| formula | symmetry | method | remark | formation enthalpy [eV atom⁻¹] | experiment |
|---|---|---|---|---|---|
| ZnMgTe2 | R3m | DFT-PBEsol | - | -0.59 | - |
| MgIn3 | Pm-3m | PET-MAD-S 1.6 (machine-learned potential) | - | -0.07 | - |
| InAgLi4Ge2 | R-3m | DFT-PBEsol | - | -0.26 | - |
| NbW2VS8 | Pmm2 | DFT (LDA) | doubtful: it includes the strain energy of another functional's geometry | -1.09 | - |
| indium(III) arsenate (InAsO4) | P3121 | DFT-PBE | doubtful: it includes the strain energy of another functional's geometry | -1.27 | InAsO4 (phase not stated): formation enthalpy -1.69 eV/atom (298 K) |
| Ni3Sn2Bi2 | Cm | DFT-PBEsol | - | -0.14 | - |
| Hg2Cs2Sb2SeS5 | Cm | DFT (LDA) | - | -0.60 | - |
| CoV2InH6 | Amm2 | r2SCAN+rVV10 | doubtful: it includes the strain energy of another functional's geometry | 0.11 | - |
| Hg2ClI | I4mm | rev-vdW-DF2 | - | -0.53 | - |
| NbS | P-6m2 | MS2 | - | -0.99 | - |
| HfSiC2 | R3m | DFT-r2SCAN | - | -0.17 | - |
| Zn3Cd3S5Se | P3m1 | DFT-r2SCAN | - | -0.84 | - |